{"formula": "smithsonite (ZnCO₃)", "sg": "No. 167", "xc": "DD-RSH-CAM with spin-orbit coupling", "calculated bandgap [eV]": 8.23}
{"formula": "ZrSe₃(001) (P2₁/m)/Sb₂Te₃(0001) (R3̄m)", "xc": "r2SCAN+rVV10 with HSE06 band edges", "VBO (ZrSe₃ − Sb₂Te₃) [eV]": -0.724, "CBO (ZrSe₃ − Sb₂Te₃) [eV]": 0.0108}
{"formula": "Os(0001)/1L HfSe₂ junction", "xc": "r2SCAN+rVV10 with HSE06 band edges", "remark": "this method failed a lab check: a barrier's change between two contacts, against spectra", "Schottky barrier Φ_n [eV]": 0.306, "Schottky barrier Φ_p [eV]": 0.830}
{"formula": "bilayer with GaS on top of MoS₂", "xc": "r2SCAN+rVV10 with HSE06 band edges", "CBO (GaS − MoS₂) [eV]": 0.641}
{"formula": "Al(111) (Fm3̄m)/BaAgSb(101̄0) (P6₃/mmc) interface, coincidence cell 2", "xc": "r2SCAN+rVV10", "minimum atom–atom distance between film and substrate [Å]": 2.53, "interface dipole Δ [eV]": 0.390}
{"formula": "graphite/1L Bi₂Se₃ junction", "xc": "r2SCAN+rVV10 with HSE06 band edges", "remark": "this method failed a lab check: a barrier's change between two contacts, against spectra", "Schottky barrier Φ_p [eV]": 1.52}
{"formula": "ordered Ba₃Sb₀.₅P₁.₅", "sg": "No. 122", "case": "carriers: electrons", "xc": "HSE06 with spin-orbit coupling where it matters, at 300 K", "density of states effective mass for electrons m_de with the HSE06 hybrid functional [m_0]": 0.44}
{"formula": "HoS(100) (Fm3̄m)/InGaP₂(100) (P4̄m2) [zincblende (110)] contact", "xc": "r2SCAN+rVV10 with HSE06 band edges", "remark": "this method failed a lab check: a barrier's change between two metals on one substrate; 4f levels left out", "Schottky barrier Φ_n [eV]": 1.16, "Schottky barrier Φ_p [eV]": 0.623}
{"formula": "Fm-3m Al(110) on P4/mbm Nb3B2(100), fit 4", "xc": "r2SCAN+rVV10", "W_sep [J/m^2]": 3.78, "minimum atom–atom distance between film and substrate [Å]": 2.21, "work function of Al minus that of Nb₃B₂ [eV]": 0.187}
{"formula": "GaP(110) (F4̄3m)/RbYS₂(101̄1) (R3̄m) interface", "xc": "r2SCAN+rVV10", "W_sep [J/m^2]": 0.192, "minimum atom–atom distance between film and substrate [Å]": 3.31, "interface dipole Δ [eV]": 0.879}
{"formula": "AlInAs₂(100) (P4̄m2) [zincblende (110)]/Li₃TaO₄(001) (C2/c), coincidence cell 2", "xc": "r2SCAN+rVV10 with HSE06 band edges", "VBO (AlInAs₂ − Li₃TaO₄) [eV]": 3.66, "CBO (AlInAs₂ − Li₃TaO₄) [eV]": -1.10}
{"formula": "TiO₂(110) (P4₂/mnm)/AlInAs₂(100) (P4̄m2) [zincblende (110)]", "xc": "r2SCAN+rVV10 with HSE06 band edges", "VBO (TiO₂ − AlInAs₂) [eV]": -2.48, "CBO (TiO₂ − AlInAs₂) [eV]": -0.507}
{"formula": "MgF₂(110) (P4₂/mnm)/Nb₂O₅(100) (C2/c)", "xc": "r2SCAN+rVV10 with HSE06 band edges", "VBO (MgF₂ − Nb₂O₅) [eV]": -2.08, "CBO (MgF₂ − Nb₂O₅) [eV]": 3.45}
{"formula": "Cmcm CrB(010) on F-43m AlSb(100)", "xc": "r2SCAN+rVV10 with HSE06 band edges", "remark": "this method failed a lab check: a barrier's change between two metals on one substrate", "Schottky barrier Φ_n [eV]": 0.849, "Schottky barrier Φ_p [eV]": 0.706}
{"formula": "HfZrC", "sg": "No. 12", "xc": "DFT-r2SCAN", "cell volume per atom [Å³ per atom]": 16.8}
{"formula": "WS₂(0001) (P6₃/mmc)/Na₃Sb(0001) (P6₃/mmc)", "xc": "r2SCAN+rVV10 with HSE06 band edges", "VBO (WS₂ − Na₃Sb) [eV]": -0.925, "CBO (WS₂ − Na₃Sb) [eV]": -0.309}
{"formula": "TaNi₂(001) (I4/mmm)/Cu₃VSe₄(110) (P4̄3m) interface", "xc": "r2SCAN+rVV10", "minimum atom–atom distance between film and substrate [Å]": 2.21, "interface dipole Δ [eV]": 1.16}
{"formula": "Al(100) (Fm3̄m)/PbBi₂S₄(001) (Pnma) interface", "xc": "r2SCAN+rVV10", "minimum atom–atom distance between film and substrate [Å]": 2.34, "interface dipole Δ [eV]": -0.370}
{"formula": "Li₂CeP₂(0001) (P3̄m1)/Sb₂Te₃(0001) (R3̄m)", "xc": "r2SCAN+rVV10 with HSE06 band edges", "VBO (Li₂CeP₂ − Sb₂Te₃) [eV]": -0.224, "CBO (Li₂CeP₂ − Sb₂Te₃) [eV]": 1.00}
{"formula": "Nb on ZnSe(001)", "xc": "r2SCAN with HSE06 band edges", "remark": "this method failed a lab check: a barrier's change between two contacts on one III–V crystal; this method failed a lab check: a barrier's change between two nitrides or other such compounds on Si or Ge", "Schottky barrier Φ_n [eV]": 1.04, "Schottky barrier Φ_p [eV]": 1.25}
{"formula": "Si(111) (Fd3̄m)/Ge(111) (Fd3̄m)", "xc": "r2SCAN+rVV10 with HSE06 band edges", "VBO (Si − Ge) [eV]": -0.970, "CBO (Si − Ge) [eV]": -0.525, "experimental value": "the interface of Si with Ge: valence band offset 0.74 eV (Ge's edge is the higher, (100) face, pseudomorphic, strained Ge on Si substrate; derived using calculated deformation potentials, core-level photoemission), conduction band offset 0.15 eV (in size, electron affinity difference from n-n heterojunction barriers, current density)"}
{"formula": "Si₃N₄(101̄0) (P31c)/Ba₃P₁₄(010) (P2₁/c) interface, coincidence cell 2", "xc": "r2SCAN+rVV10", "W_sep [J/m^2]": 1.19, "minimum atom–atom distance between film and substrate [Å]": 1.72, "interface dipole Δ [eV]": 0.147}
{"formula": "Pbcn MgTe2O5(001) on I-42d CuGaS2(110)", "xc": "r2SCAN+rVV10", "W_sep [J/m^2]": 0.497, "minimum atom–atom distance between film and substrate [Å]": 1.98, "interface dipole Δ [eV]": -1.45}
{"formula": "LuPd(110) (Pm3̄m)/CaF₂(111) (Fm3̄m) interface", "xc": "r2SCAN+rVV10", "remark": "this method failed a lab check: work of separation", "W_sep [J/m^2]": 0.969}